Calculated properties

1. CrCo₄Rh₄ (Cm): MACE-MPA-0 (machine-learned potential) bulk modulus 215 GPa
2. Zn₅SSe₂Te₂ (Cm): PET-OMat-S (machine-learned potential) bulk modulus 51 GPa